Calculated properties

r2SCAN+rVV10 gives the (01-1) surface of SrLa5ZnW2O13Cl5 [P-1] (remark: perhaps lowered by a distortion) a surface energy of 0.86 J/m². r²SCAN gives Mo4Nb2C5(10-1) surface [C2/m] a surface energy of 1.70 J/m². r²SCAN predicts that Zr2LiN3(010) surface [Immm] has an ionization potential of 4.24 eV. HSE predicts that Ta3PdBi12O27F [P1] has a volume of 15.1 Å³ per atom. SCAN predicts that La2O5C [C2/c] has a volume of 14.3 Å³ per atom. r2SCAN+rVV10 gives a neutral bismuth vacancy defect (VBi) in BiSn2Ca [Cmcm] (bismuth chemical potential at its upper limit) a defect formation energy of 0.45 eV. Experiment gives ZrAl2 (P63/mmc) a band gap of 0 eV (a metal, no gap). r²SCAN predicts that C14 ZrAl2 [P63/mmc] has a calculated band gap of 0.00 eV. learned potential, on a structure that it relaxed and DFT didn't predicts that Ni8LiSi8Te8(0001) surface [R-3m] (slab: large) has an adsorption energy of H by a learned potential, on a structure that it relaxed and DFT didn't of 0.89 eV.